DFT results

- (30-34)-twin boundary in WC-prototype TaN: r2SCAN (remark: not checked against measurements) work of cohesion of the perfect crystal across the grain-boundary planes 6.87 J/m2
- β-Sn (411) twin GB: r2SCAN (remark: not checked against measurements) work of cohesion of the perfect crystal across the grain-boundary planes 1.01 J/m2